Simulation summary

formula	symmetry	functional	computed electronic band gap [eV]
GaAl2PAs2	Imm2	sX-LDA	1.80
MgB2C2	Pnnm	HISS	2.74